DFT results

Ta<sub>5</sub>Mn<sub>4</sub>Rh (P4/mmm, tetragonal) | r²SCAN | magnetization M: 0.08 μ_B/atom
CsAmNb2O7 (Pmc21) | r²SCAN shifted to the HSE06 gap | static index of refraction (electronic only): 2.03 | high-frequency dielectric constant: 4.14 | real refractive index (589 nm): 2.10 | optical anisotropy Δn in the long-wavelength limit: 0.028 | refractive-index anisotropy at 589 nm: 0.050 | optical absorption edge at 1 μm⁻¹ (direct transitions only): 2.70 eV
FePd12Sn3 (P4/mmm) | r²SCAN | calculated E<sub>g</sub>: 0.00 eV
Hf<sub>4</sub>NbC<sub>4</sub> (I4/m, tetragonal) | r²SCAN | G: 142 GPa | E: 348 GPa | Poisson's coefficient ν: 0.23 | volumetric mass density: 11.6 g/cm³ | B: 213 GPa | universal anisotropic index: 0.09
BiCuF<sub>5</sub> (C2/c, monoclinic) | r²SCAN+U | formation enthalpy: -2.25 eV/atom
Ca<sub>3</sub>Y<sub>3</sub>MgTe<sub>8</sub> (R-3m, rhombohedral) | r²SCAN+rVV10 | mean net atomic charge of Ca from Bader analysis: 1.45 e | mean net atomic charge of Y from Bader analysis: 1.82 e | mean net atomic charge of Mg from Bader analysis: 1.65 e | mean net atomic charge of Te from Bader analysis: -1.43 e
V<sub>4</sub>AuGaC<sub>2</sub> (P-6m2, hexagonal) | r²SCAN | Fermi-level density of states: 0.47 per eV per atom
Y7Ru2Bi2 (Imm2) | r²SCAN | Fermi-level density of states: 0.61 per eV per atom